amorphous 10:1:1 indium-gallium-zinc oxide, O atom (bonded to 3 In and 1 Zn; to 4 In without the defect; 3.85 Å from the defect) at an O vacancy holding two H (charge +2; as one H on metal and a hydroxyl; the missing O was bonded to 3 In and 1 Ga; nearest metals Ga at 1.8 Å, In at 2.2 Å, In at 2.5 Å, In at 2.8 Å and In at 3.6 Å) / LAK on r2SCAN geometries (remark: such values missed their lab check; a learned potential made the glass; includes a lasting rearrangement of the glass) / ¹⁷O quadrupole coupling constant (C_Q): -2.08 MHz
amorphous 2:1:2 indium-gallium-zinc oxide, O atom (bonded to 1 In, 1 Ga and 2 Zn; 3.32 Å from the defect) at interstitial H (charge -1; as a hydroxyl; nearest metals Ga at 2.3 Å, Ga at 2.5 Å, Ga at 2.6 Å, Zn at 2.6 Å and In at 2.6 Å) / LAK on r2SCAN geometries (remark: such values missed their lab check; a learned potential made the glass; metals trap two of the electrons, and in HSE06 such forms are almost never as stable as charge +1; includes a lasting rearrangement of the glass) / ¹⁷O quadrupole coupling constant (C_Q): 2.23 MHz
low-density amorphous structure of InGaZnO4 at 4.75 grams per cubic centimetre, O atom (bonded to 2 In, 1 Ga and 1 Zn; 3.21 Å from the defect) at an O vacancy holding one H (charge +1; as H on metal; the missing O was bonded to 2 In and 1 Ga; nearest metals Ga at 1.7 Å, In at 2.2 Å, In at 2.3 Å, Ga at 3.0 Å and Zn at 3.1 Å) / r²SCAN (remark: such values missed their lab check; a learned potential made the glass) / ¹⁷O quadrupole coupling constant (C_Q): 4.45 MHz / quadrupolar asymmetry parameter ηQ: 0.17
amorphous 3:2:1 indium-gallium-zinc oxide, O atom (bonded to 3 In and 1 Ga; 3.53 Å from the defect) at interstitial H (charge +1; as a hydroxyl; nearest metals Ga at 2.4 Å, In at 2.6 Å, Ga at 2.7 Å, Ga at 3.1 Å and Ga at 3.2 Å) / r²SCAN (remark: such values missed their lab check; a learned potential made the glass; includes a lasting rearrangement of the glass) / ¹⁷O quadrupole coupling constant (C_Q): 1.91 MHz / quadrupolar asymmetry parameter ηQ: 0.29
amorphous Ga-Zn mixed oxide with a molar Ga-to-Zn ratio of 5:1, O atom (of a hydroxyl; neighbours Ga at 1.91 Å (which has 5 O), Ga at 1.91 Å (6 O); H at 0.971 Å; 0.97 Å from the defect) at interstitial H (charge +1; as a hydroxyl; nearest metals Ga at 2.3 Å, Ga at 2.4 Å, Ga at 2.7 Å, Ga at 2.9 Å and Ga at 3.1 Å) / HSE06 on r2SCAN geometries (remark: such values missed their lab check; a learned potential made the glass; the sign means little, as η is near 1) / ¹⁷O quadrupole coupling constant (C_Q): 7.26 MHz / quadrupolar asymmetry parameter ηQ: 0.73
amorphous Ga-Zn mixed oxide with a molar Ga-to-Zn ratio of 2:1, O atom (bonded to 3 Ga; 2.60 Å from the defect) at interstitial H (charge -1; as H on metal; nearest metals Zn at 1.7 Å, Ga at 1.7 Å, Ga at 3.2 Å, Ga at 3.3 Å and Ga at 3.4 Å) / LAK on r2SCAN geometries (remark: such values missed their lab check; a learned potential made the glass; usually not the lowest form at this charge; includes a lasting rearrangement of the glass) / ¹⁷O quadrupole coupling constant (C_Q): 5.41 MHz
amorphous 1:3:6 indium-gallium-zinc oxide, O atom (bonded to 3 Zn; 3.58 Å from the defect) at interstitial H (charge +1; as a hydroxyl; nearest metals Zn at 2.3 Å, Zn at 2.4 Å, Zn at 2.5 Å, Ga at 2.8 Å and Zn at 2.8 Å) / HSE06 on r2SCAN geometries (remark: such values missed their lab check; a learned potential made the glass) / ¹⁷O quadrupole coupling constant (C_Q): 4.49 MHz
amorphous In-Zn mixed oxide with a molar In-to-Zn ratio of 5:1, O atom (bonded to 4 In; to 3 In without the defect; 3.26 Å from the defect) at an O vacancy (charge +2; the missing O was bonded to 3 In and 1 Zn; nearest metals Zn at 2.1 Å, In at 2.4 Å, In at 2.5 Å, In at 2.6 Å and In at 3.1 Å) / HSE06 on r2SCAN geometries (remark: such values missed their lab check; a learned potential made the glass) / ¹⁷O quadrupole coupling constant (C_Q): 3.35 MHz
amorphous In-Ga mixed oxide with a molar In-to-Ga ratio of 2:1, O atom (bonded to 1 In and 2 Ga; 2.60 Å from the defect) at interstitial H (charge +1; as a hydroxyl; nearest metals Ga at 2.2 Å, Ga at 2.5 Å, In at 2.7 Å, In at 2.8 Å and Ga at 2.8 Å) / LAK on r2SCAN geometries (remark: such values missed their lab check; a learned potential made the glass) / ¹⁷O quadrupole coupling constant (C_Q): -4.09 MHz
amorphous In-Ga mixed oxide with a molar In-to-Ga ratio of 1:2, O atom (bonded to 1 In and 2 Ga; 3.44 Å from the defect) at interstitial H (charge -1; as H on metal; nearest metals Ga at 1.7 Å, In at 1.9 Å, In at 2.4 Å, Ga at 2.9 Å and Ga at 3.4 Å) / r²SCAN (remark: such values missed their lab check; a learned potential made the glass; usually not the lowest form at this charge) / ¹⁷O quadrupole coupling constant (C_Q): 4.95 MHz / quadrupolar asymmetry parameter ηQ: 0.49
amorphous 1:2:1 indium-gallium-zinc oxide, O atom (bonded to 3 In and 1 Ga; 2.59 Å from the defect) at an O vacancy with one H 3.9 Å away (charge -1; as H on metal; the missing O was bonded to 1 In, 2 Ga and 1 Zn; the metals nearest to the vacant site are Ga at 1.8 Å, In at 2.0 Å, In at 2.2 Å, Zn at 2.5 Å and In at 3.2 Å) / LAK on r2SCAN geometries (remark: such values missed their lab check; a learned potential made the glass; the structure isn't a minimum in HSE06; metals trap two of the electrons, and in HSE06 such forms are almost never as stable as charge +1) / ¹⁷O quadrupole coupling constant (C_Q): 1.64 MHz
amorphous 5:1:3 indium-gallium-zinc oxide, O atom (bonded to 2 In and 2 Zn at 2.02 to 2.26 Å), undefected host, quenched structure no. 6 / r²SCAN (remark: such values missed their lab check; a learned potential made the glass) / ¹⁷O quadrupole coupling constant (C_Q): 4.09 MHz / quadrupolar asymmetry parameter ηQ: 0.32
amorphous In-Ga-Zn oxide (In:Ga:Zn = 1:4:1), O atom (bonded to 3 Ga; 3.48 Å from the defect) at an O vacancy holding two H (charge +2; as one H on metal and a hydroxyl; the missing O was bonded to 2 Ga and 1 Zn; nearest metals Ga at 1.9 Å, Ga at 2.2 Å, Zn at 2.6 Å, Ga at 3.0 Å and Ga at 3.6 Å) / r²SCAN (remark: such values missed their lab check; a learned potential made the glass) / ¹⁷O quadrupole coupling constant (C_Q): 5.41 MHz / quadrupolar asymmetry parameter ηQ: 0.43
amorphous 1:1:2 indium-gallium-zinc oxide, O atom (bonded to 2 In and 1 Zn; 3.21 Å from the defect) at an O vacancy with one H 3.1 Å away (charge -1; as H on metal; the missing O was bonded to 1 In, 1 Ga and 2 Zn; the metals nearest to the vacant site are In at 1.7 Å, In at 2.1 Å, Zn at 2.2 Å, Ga at 2.7 Å and Zn at 3.2 Å) / r²SCAN (remark: such values missed their lab check; a learned potential made the glass; metals trap two of the electrons, and in HSE06 such forms are almost never as stable as charge +1; includes a lasting rearrangement of the glass; the sign means little, as η is near 1) / ¹⁷O quadrupole coupling constant (C_Q): 2.12 MHz / quadrupolar asymmetry parameter ηQ: 0.94
amorphous 2:1:3 indium-gallium-zinc oxide, O atom (neighbours Ga at 1.84 Å (which has 4 O), In at 2.11 Å (5 O), In at 2.17 Å (5 O); 2.37 Å from the defect) at an O vacancy holding one H (charge +1; as H on metal; the missing O was bonded to 1 In, 1 Ga and 2 Zn; nearest metals Zn at 1.8 Å, Zn at 1.9 Å, In at 2.2 Å, Ga at 2.3 Å and Zn at 3.4 Å) / LAK on r2SCAN geometries (remark: such values missed their lab check; a learned potential made the glass; the sign means little, as η is near 1) / ¹⁷O quadrupole coupling constant (C_Q): 2.54 MHz / quadrupolar asymmetry parameter ηQ: 0.97
amorphous In-Ga-Zn oxide (In:Ga:Zn = 4:1:1), O atom (neighbours In at 2.18 Å (which has 5 O), In at 2.26 Å (5 O), In at 2.31 Å (6 O), In at 2.35 Å (5 O); 2.15 Å from the defect) at an O vacancy (charge +2; the missing O was bonded to 2 In and 1 Zn; nearest metals Zn at 1.9 Å, In at 1.9 Å, In at 2.3 Å, In at 3.1 Å and In at 3.2 Å) / r²SCAN (remark: such values missed their lab check; a learned potential made the glass) / ¹⁷O quadrupole coupling constant (C_Q): 2.23 MHz / quadrupolar asymmetry parameter ηQ: 0.32
amorphous In-Zn mixed oxide with a molar In-to-Zn ratio of 1:3, O atom (bonded to 1 In and 4 Zn at 1.99 to 2.31 Å), undefected host, quenched structure no. 7 / HSE06 on r2SCAN geometries (remark: such values missed their lab check; a learned potential made the glass) / ¹⁷O quadrupole coupling constant (C_Q): 2.06 MHz
amorphous In-Ga mixed oxide with a molar In-to-Ga ratio of 1:5, O atom (bonded to 1 In and 2 Ga at 1.81 to 2.13 Å), undefected host, quenched structure no. 8 / r²SCAN (remark: such values missed their lab check; a learned potential made the glass) / ¹⁷O quadrupole coupling constant (C_Q): 7.27 MHz / quadrupolar asymmetry parameter ηQ: 0.09
amorphous 2:3:1 indium-gallium-zinc oxide, O atom (bonded to 1 In, 1 Ga and 1 Zn; 3.54 Å from the defect) at interstitial H (charge +1; as a hydroxyl; nearest metals Ga at 2.5 Å, Zn at 2.6 Å, Zn at 2.8 Å, In at 2.9 Å and In at 2.9 Å) / HSE06 on r2SCAN geometries (remark: such values missed their lab check; a learned potential made the glass) / ¹⁷O quadrupole coupling constant (C_Q): 5.61 MHz
amorphous In-Ga mixed oxide with a molar In-to-Ga ratio of 1:1, O atom (bonded to 3 Ga; 3.16 Å from the defect) at an O vacancy holding one H (charge +1; as H on metal; the missing O was bonded to 1 In and 2 Ga; nearest metals Ga at 1.6 Å, In at 2.2 Å, Ga at 2.8 Å, In at 3.4 Å and Ga at 3.6 Å) / LAK on r2SCAN geometries (remark: such values missed their lab check; a learned potential made the glass; includes a lasting rearrangement of the glass) / ¹⁷O quadrupole coupling constant (C_Q): 4.10 MHz
amorphous Ga-Zn oxide (Ga:Zn = 1:1), O atom (bonded to 3 Ga; 3.00 Å from the defect) at an O vacancy holding one H (charge -1; as H on metal; the missing O was bonded to 2 Ga and 1 Zn; nearest metals Ga at 1.8 Å, Ga at 1.8 Å, Zn at 2.4 Å, Zn at 3.0 Å and Zn at 3.3 Å) / r²SCAN (remark: such values missed their lab check; a learned potential made the glass; metals trap two of the electrons) / ¹⁷O quadrupole coupling constant (C_Q): 5.50 MHz / quadrupolar asymmetry parameter ηQ: 0.09
amorphous 3:1:1 indium-gallium-zinc oxide, O atom (bonded to 3 In and 1 Zn at 2.07 to 2.21 Å), undefected host, quenched structure no. 7 / HSE06 on r2SCAN geometries (remark: such values missed their lab check; a learned potential made the glass) / ¹⁷O quadrupole coupling constant (C_Q): -3.26 MHz
amorphous 2:1:1 indium-gallium-zinc oxide, O atom (bonded to 1 In, 1 Ga and 1 Zn at 1.85 to 2.21 Å), undefected host, quenched structure no. 8 / r²SCAN (remark: such values missed their lab check; a learned potential made the glass) / ¹⁷O quadrupole coupling constant (C_Q): 2.33 MHz / quadrupolar asymmetry parameter ηQ: 0.45
amorphous 5:1:6 indium-gallium-zinc oxide, O atom (bonded to 2 In and 2 Zn; 3.27 Å from the defect) at an O vacancy holding one H (charge -1; as H on metal; the missing O was bonded to 1 In and 2 Zn; nearest metals Zn at 1.9 Å, Zn at 2.0 Å, In at 2.4 Å, In at 2.7 Å and Zn at 2.8 Å) / LAK on r2SCAN geometries (remark: such values missed their lab check; a learned potential made the glass; metals trap two of the electrons, and in HSE06 such forms are almost never as stable as charge +1) / ¹⁷O quadrupole coupling constant (C_Q): -3.83 MHz
amorphous Ga-Zn mixed oxide with a molar Ga-to-Zn ratio of 1:5, O atom (bonded to 1 Ga and 2 Zn; 2.86 Å from the defect) at an O vacancy (charge 0; the missing O was bonded to 1 Ga and 2 Zn; nearest metals Ga at 1.5 Å, Zn at 1.5 Å, Zn at 2.2 Å, Zn at 3.2 Å and Zn at 3.6 Å) / LAK on r2SCAN geometries (remark: such values missed their lab check; a learned potential made the glass) / ¹⁷O quadrupole coupling constant (C_Q): 4.13 MHz
amorphous Ga-Zn mixed oxide with a molar Ga-to-Zn ratio of 1:2, O atom (bonded to 4 Zn; 3.89 Å from the defect) at interstitial H (charge -1; as H on metal; nearest metals Zn at 1.6 Å, Zn at 2.0 Å, Zn at 2.7 Å, Zn at 2.9 Å and Zn at 3.0 Å) / LAK on r2SCAN geometries (remark: such values missed their lab check; a learned potential made the glass; usually not the lowest form at this charge; includes a lasting rearrangement of the glass) / ¹⁷O quadrupole coupling constant (C_Q): 0.98 MHz
amorphous In-Zn mixed oxide with a molar In-to-Zn ratio of 2:1, O atom (bonded to 2 In and 2 Zn; 2.05 Å from the defect) at interstitial H (charge -1; as a hydroxyl; nearest metals Zn at 2.3 Å, Zn at 2.4 Å, Zn at 2.7 Å, In at 2.7 Å and In at 3.0 Å) / LAK on r2SCAN geometries (remark: such values missed their lab check; a learned potential made the glass; it may ionize in a larger cell; metals trap two of the electrons, and in HSE06 such forms are almost never as stable as charge +1; the sign means little, as η is near 1) / ¹⁷O quadrupole coupling constant (C_Q): -1.86 MHz
Ga2O3 in the amorphous state, O atom (bonded to 3 Ga at 1.86 to 1.93 Å) (the higher in coupling of 2 such), undefected host, quenched structure no. 6 / HSE06 on r2SCAN geometries (remark: such values missed their lab check; a learned potential made the glass) / ¹⁷O quadrupole coupling constant (C_Q): 6.78 MHz
amorphous In-Ga mixed oxide with a molar In-to-Ga ratio of 3:1, O atom (bonded to 3 In and 1 Ga; 3.54 Å from the defect) at interstitial H (charge -1; as a hydroxyl; nearest metals In at 2.5 Å, In at 2.5 Å, In at 2.8 Å, In at 3.0 Å and In at 3.3 Å) / HSE06 on r2SCAN geometries (remark: such values missed their lab check; a learned potential made the glass; it may ionize in a larger cell; metals trap two of the electrons, and in HSE06 such forms are almost never as stable as charge +1; includes a lasting rearrangement of the glass) / ¹⁷O quadrupole coupling constant (C_Q): 2.28 MHz
amorphous In-Zn mixed oxide with a molar In-to-Zn ratio of 1:2, O atom (bonded to 2 In and 2 Zn; 2.98 Å from the defect) at interstitial H (charge -1; as H on metal; nearest metals In at 1.9 Å, Zn at 2.0 Å, In at 2.2 Å, In at 3.2 Å and In at 3.2 Å) / r²SCAN (remark: such values missed their lab check; a learned potential made the glass; usually not the lowest form at this charge) / ¹⁷O quadrupole coupling constant (C_Q): 2.01 MHz / quadrupolar asymmetry parameter ηQ: 0.63